Calculated properties

gaseous TaOF, name: fluorooxotantalum
functional: G0W0@ωB97X-D3(BJ)//ωB97X-D3(BJ)
remark: not checked against measurements; spin-contaminated
ionization energy of occupied level 1, counted from the highest, degenerate levels grouped: 8.3 eV
ionization energy of occupied level 2, counted from the highest, degenerate levels grouped: 12.7 eV
ionization energy of occupied level 3, counted from the highest, degenerate levels grouped: 12.9 eV
ionization energy of occupied level 4, counted from the highest, degenerate levels grouped: 13.0 eV
ionization energy of occupied level 5, counted from the highest, degenerate levels grouped: 15.9 eV
ionization energy of occupied level 6, counted from the highest, degenerate levels grouped: 16.7 eV

gaseous SbFBr2, name: dibromofluoroantimony
functional: G0W0@ωB97X-D3(BJ)//ωB97X-D3(BJ)
ionization energy of occupied level 1, counted from the highest, degenerate levels grouped: 10.5 eV

gaseous V(NMe2)4, name: tetrakis(dimethylamido)vanadium
functional: G0W0@ωB97X-D3(BJ)//ωB97X-D3(BJ)
remark: not checked against measurements
ionization energy of occupied level 1, counted from the highest, degenerate levels grouped: 7.2 eV
ionization energy of occupied level 2, counted from the highest, degenerate levels grouped: 7.7 eV
ionization energy of occupied level 3, counted from the highest, degenerate levels grouped: 8.1 eV
ionization energy of occupied level 4, counted from the highest, degenerate levels grouped: 9.0 eV
ionization energy of occupied level 5, counted from the highest, degenerate levels grouped: 10.9 eV
ionization energy of occupied level 6, counted from the highest, degenerate levels grouped: 11.0 eV

gaseous Mo(C2Me2)(CO)5, name: (2-butyne)pentacarbonylmolybdenum
functional: G0W0@ωB97X-D3(BJ)//ωB97X-D3(BJ)
remark: not checked against measurements
ionization energy of occupied level 1, counted from the highest, degenerate levels grouped: 7.4 eV
ionization energy of occupied level 2, counted from the highest, degenerate levels grouped: 7.9 eV
ionization energy of occupied level 3, counted from the highest, degenerate levels grouped: 10.8 eV
ionization energy of occupied level 4, counted from the highest, degenerate levels grouped: 13.4 eV
ionization energy of occupied level 5, counted from the highest, degenerate levels grouped: 14.1 eV
ionization energy of occupied level 6, counted from the highest, degenerate levels grouped: 14.9 eV

gaseous MnI(CO)2, name: dicarbonyliodomanganese
functional: G0W0@ωB97X-D3(BJ)//ωB97X-D3(BJ)
remark: not checked against measurements
ionization energy of occupied level 1, counted from the highest, degenerate levels grouped: 7.1 eV
ionization energy of occupied level 2, counted from the highest, degenerate levels grouped: 8.4 eV
ionization energy of occupied level 3, counted from the highest, degenerate levels grouped: 9.0 eV
ionization energy of occupied level 4, counted from the highest, degenerate levels grouped: 9.1 eV
ionization energy of occupied level 5, counted from the highest, degenerate levels grouped: 9.4 eV
ionization energy of occupied level 6, counted from the highest, degenerate levels grouped: 10.1 eV

gaseous CuCl(CO), name: carbonylchlorocopper
functional: G0W0@ωB97X-D3(BJ)//ωB97X-D3(BJ)
remark: not checked against measurements
ionization energy of occupied level 1, counted from the highest, degenerate levels grouped: 10.2 eV
ionization energy of occupied level 2, counted from the highest, degenerate levels grouped: 10.6 eV
ionization energy of occupied level 3, counted from the highest, degenerate levels grouped: 11.6 eV
ionization energy of occupied level 4, counted from the highest, degenerate levels grouped: 12.0 eV
ionization energy of occupied level 5, counted from the highest, degenerate levels grouped: 12.1 eV
ionization energy of occupied level 6, counted from the highest, degenerate levels grouped: 17.7 eV

gaseous (CF3CO)2O, name: trifluoroacetic anhydride
functional: G0W0@ωB97X-D3(BJ)//ωB97X-D3(BJ)
ionization energy of occupied level 1, counted from the highest, degenerate levels grouped: 12.3 eV
ionization energy of occupied level 2, counted from the highest, degenerate levels grouped: 13.2 eV
ionization energy of occupied level 3, counted from the highest, degenerate levels grouped: 13.7 eV
ionization energy of occupied level 4, counted from the highest, degenerate levels grouped: 15.4 eV
ionization energy of occupied level 5, counted from the highest, degenerate levels grouped: 15.9 eV
ionization energy of occupied level 6, counted from the highest, degenerate levels grouped: 16.0 eV

gaseous SiH3(NCO), name: (isocyanato)silane
functional: G0W0@ωB97X-D3(BJ)//ωB97X-D3(BJ)
ionization energy of occupied level 1, counted from the highest, degenerate levels grouped: 11.4 eV
ionization energy of occupied level 2, counted from the highest, degenerate levels grouped: 13.6 eV
ionization energy of occupied level 3, counted from the highest, degenerate levels grouped: 16.2 eV
ionization energy of occupied level 4, counted from the highest, degenerate levels grouped: 16.2 eV
ionization energy of occupied level 5, counted from the highest, degenerate levels grouped: 17.5 eV

gaseous MnO2Cl, name: chlorodioxomanganese
functional: G0W0@ωB97X-D3(BJ)//ωB97X-D3(BJ)
remark: not checked against measurements; a ground state's spin is unsure
ionization energy of occupied level 1, counted from the highest, degenerate levels grouped: 11.3 eV
ionization energy of occupied level 2, counted from the highest, degenerate levels grouped: 12.1 eV
ionization energy of occupied level 3, counted from the highest, degenerate levels grouped: 12.1 eV
ionization energy of occupied level 4, counted from the highest, degenerate levels grouped: 12.3 eV
ionization energy of occupied level 5, counted from the highest, degenerate levels grouped: 12.5 eV
ionization energy of occupied level 6, counted from the highest, degenerate levels grouped: 12.9 eV

gaseous Te(SiMe3)2, name: bis(trimethylsilyl)tellurium
functional: G0W0@ωB97X-D3(BJ)//ωB97X-D3(BJ)
ionization energy of occupied level 1, counted from the highest, degenerate levels grouped: 7.7 eV

gaseous NiH(dmamp), name: (1-dimethylamino-2-methyl-2-propoxo)hydridonickel
functional: G0W0@ωB97X-D3(BJ)//ωB97X-D3(BJ)
remark: not checked against measurements
ionization energy of occupied level 1, counted from the highest, degenerate levels grouped: 8.7 eV
ionization energy of occupied level 2, counted from the highest, degenerate levels grouped: 9.1 eV
ionization energy of occupied level 3, counted from the highest, degenerate levels grouped: 9.1 eV
ionization energy of occupied level 4, counted from the highest, degenerate levels grouped: 9.3 eV
ionization energy of occupied level 5, counted from the highest, degenerate levels grouped: 9.4 eV
ionization energy of occupied level 6, counted from the highest, degenerate levels grouped: 9.5 eV

gaseous AlH(NH2), name: amidohydridoaluminium
functional: G0W0@ωB97X-D3(BJ)//ωB97X-D3(BJ)
remark: not checked against measurements
ionization energy of occupied level 1, counted from the highest, degenerate levels grouped: 8.0 eV
ionization energy of occupied level 2, counted from the highest, degenerate levels grouped: 10.1 eV
ionization energy of occupied level 3, counted from the highest, degenerate levels grouped: 11.7 eV
ionization energy of occupied level 4, counted from the highest, degenerate levels grouped: 12.3 eV
ionization energy of occupied level 5, counted from the highest, degenerate levels grouped: 14.8 eV
ionization energy of occupied level 6, counted from the highest, degenerate levels grouped: 15.2 eV

gaseous HOCO, name: hydroxyformyl radical
functional: G0W0@ωB97X-D3(BJ)//ωB97X-D3(BJ)
remark: not checked against measurements
ionization energy of occupied level 1, counted from the highest, degenerate levels grouped: 10.2 eV
ionization energy of occupied level 2, counted from the highest, degenerate levels grouped: 13.5 eV
ionization energy of occupied level 3, counted from the highest, degenerate levels grouped: 14.5 eV
ionization energy of occupied level 4, counted from the highest, degenerate levels grouped: 16.7 eV
ionization energy of occupied level 5, counted from the highest, degenerate levels grouped: 16.7 eV
ionization energy of occupied level 6, counted from the highest, degenerate levels grouped: 17.4 eV

gaseous AlH2(NH2), name: amidodihydridoaluminium
functional: G0W0@ωB97X-D3(BJ)//ωB97X-D3(BJ)
ionization energy of occupied level 1, counted from the highest, degenerate levels grouped: 10.2 eV

gaseous ZrCl2(OH)2, name: dichlorodihydroxozirconium
functional: G0W0@ωB97X-D3(BJ)//ωB97X-D3(BJ)
remark: not checked against measurements
ionization energy of occupied level 1, counted from the highest, degenerate levels grouped: 11.4 eV
ionization energy of occupied level 2, counted from the highest, degenerate levels grouped: 11.7 eV
ionization energy of occupied level 3, counted from the highest, degenerate levels grouped: 12.1 eV
ionization energy of occupied level 4, counted from the highest, degenerate levels grouped: 12.3 eV
ionization energy of occupied level 5, counted from the highest, degenerate levels grouped: 12.6 eV
ionization energy of occupied level 6, counted from the highest, degenerate levels grouped: 12.8 eV

gaseous ZnEt(NiPr2), name: (diisopropylamido)(ethyl)zinc
functional: G0W0@ωB97X-D3(BJ)//ωB97X-D3(BJ)
ionization energy of occupied level 1, counted from the highest, degenerate levels grouped: 7.5 eV

gaseous TiMe3, name: trimethyltitanium
functional: G0W0@ωB97X-D3(BJ)//ωB97X-D3(BJ)
remark: not checked against measurements
ionization energy of occupied level 1, counted from the highest, degenerate levels grouped: 7.7 eV
ionization energy of occupied level 2, counted from the highest, degenerate levels grouped: 9.4 eV
ionization energy of occupied level 3, counted from the highest, degenerate levels grouped: 10.3 eV
ionization energy of occupied level 4, counted from the highest, degenerate levels grouped: 10.3 eV
ionization energy of occupied level 5, counted from the highest, degenerate levels grouped: 13.4 eV
ionization energy of occupied level 6, counted from the highest, degenerate levels grouped: 13.7 eV

gaseous BH2(SMe), name: (methanethiolato)borane
functional: G0W0@ωB97X-D3(BJ)//ωB97X-D3(BJ)
ionization energy of occupied level 1, counted from the highest, degenerate levels grouped: 10.2 eV
ionization energy of occupied level 2, counted from the highest, degenerate levels grouped: 11.3 eV
ionization energy of occupied level 3, counted from the highest, degenerate levels grouped: 12.5 eV
ionization energy of occupied level 4, counted from the highest, degenerate levels grouped: 13.9 eV
ionization energy of occupied level 5, counted from the highest, degenerate levels grouped: 15.3 eV
ionization energy of occupied level 6, counted from the highest, degenerate levels grouped: 17.0 eV

gaseous MoO2Br, name: bromodioxomolybdenum
functional: G0W0@ωB97X-D3(BJ)//ωB97X-D3(BJ)
remark: not checked against measurements
ionization energy of occupied level 1, counted from the highest, degenerate levels grouped: 9.6 eV
ionization energy of occupied level 2, counted from the highest, degenerate levels grouped: 11.6 eV
ionization energy of occupied level 3, counted from the highest, degenerate levels grouped: 12.0 eV
ionization energy of occupied level 4, counted from the highest, degenerate levels grouped: 12.3 eV
ionization energy of occupied level 5, counted from the highest, degenerate levels grouped: 12.5 eV
ionization energy of occupied level 6, counted from the highest, degenerate levels grouped: 13.4 eV

gaseous SnMe2I, name: iododimethyltin
functional: G0W0@ωB97X-D3(BJ)//ωB97X-D3(BJ)
remark: not checked against measurements
ionization energy of occupied level 1, counted from the highest, degenerate levels grouped: 7.9 eV
ionization energy of occupied level 2, counted from the highest, degenerate levels grouped: 9.4 eV
ionization energy of occupied level 3, counted from the highest, degenerate levels grouped: 9.6 eV
ionization energy of occupied level 4, counted from the highest, degenerate levels grouped: 9.8 eV
ionization energy of occupied level 5, counted from the highest, degenerate levels grouped: 10.4 eV
ionization energy of occupied level 6, counted from the highest, degenerate levels grouped: 10.6 eV

gaseous (CH2SiH3)2, name: 1,4-disilabutane
functional: G0W0@ωB97X-D3(BJ)//ωB97X-D3(BJ)
ionization energy of occupied level 1, counted from the highest, degenerate levels grouped: 10.4 eV
ionization energy of occupied level 2, counted from the highest, degenerate levels grouped: 12.3 eV
ionization energy of occupied level 3, counted from the highest, degenerate levels grouped: 12.3 eV
ionization energy of occupied level 4, counted from the highest, degenerate levels grouped: 13.3 eV
ionization energy of occupied level 5, counted from the highest, degenerate levels grouped: 13.3 eV
ionization energy of occupied level 6, counted from the highest, degenerate levels grouped: 13.7 eV

gaseous AlH2(NEt2), name: (diethylamido)dihydridoaluminium
functional: G0W0@ωB97X-D3(BJ)//ωB97X-D3(BJ)
ionization energy of occupied level 1, counted from the highest, degenerate levels grouped: 8.7 eV

gaseous MoCl2I, name: dichloroiodomolybdenum
functional: G0W0@ωB97X-D3(BJ)//ωB97X-D3(BJ)
remark: not checked against measurements
ionization energy of occupied level 1, counted from the highest, degenerate levels grouped: 8.9 eV
ionization energy of occupied level 2, counted from the highest, degenerate levels grouped: 9.2 eV
ionization energy of occupied level 3, counted from the highest, degenerate levels grouped: 9.7 eV
ionization energy of occupied level 4, counted from the highest, degenerate levels grouped: 10.4 eV
ionization energy of occupied level 5, counted from the highest, degenerate levels grouped: 11.3 eV
ionization energy of occupied level 6, counted from the highest, degenerate levels grouped: 11.5 eV

gaseous TaCl(OMe), name: chloro(methoxo)tantalum
functional: G0W0@ωB97X-D3(BJ)//ωB97X-D3(BJ)
remark: not checked against measurements; a ground state's spin is unsure; spin-contaminated
ionization energy of occupied level 1, counted from the highest, degenerate levels grouped: 7.1 eV
ionization energy of occupied level 2, counted from the highest, degenerate levels grouped: 7.8 eV
ionization energy of occupied level 3, counted from the highest, degenerate levels grouped: 7.9 eV
ionization energy of occupied level 4, counted from the highest, degenerate levels grouped: 11.7 eV
ionization energy of occupied level 5, counted from the highest, degenerate levels grouped: 12.3 eV
ionization energy of occupied level 6, counted from the highest, degenerate levels grouped: 12.7 eV